Calculated properties

Calculations on a Hf atom (in C6H17HfN2O; bonded to 2 N and O, and to 3 O of the surface) of the adsorbed product of the step O-Hf(NEtMe)3* + H2O → O-Hf(NEtMe)2(OH)* + HNEtMe (earlier: Hf(NEtMe)4 binds at O-H and loses NEtMe as HNEtMe) on HfO$_{2}$(001) (monoclinic, hydroxylated, bridging OH at 7.6 nm⁻²) (adsorbate coverage of 0.95 per nm²) with HSE06 ΔSCF on r2SCAN+rVV10 geometries (remark: its lab check passed, but had no case like this; its calibration, in a metal, may not carry over; the product may have lower forms; less sure for a transition metal in a compound) yield a Hf 4f7/2 core-level binding energy (CLBE, from the surface's pre-adsorption vacuum level, aligned to one measured peak) of 20.82 eV.